compound & functional & splitting between majority- and minority-spin CBMs in r²SCAN-based G0W0 with spin-orbit interaction [eV] & E$_g$ (r²SCAN+G₀W₀+SOC) [eV] & energy of the lowest unoccupied d level above the conduction band minimum (G0W0 on r2SCAN, with SOC) [eV] \\
\hline
α-CuV$_2$O$_6$ & spin-polarised G0W0 from r2SCAN (with r2SCAN+U's spin-orbit coupling added) & 0.00 & 2.39 & 0.00 \\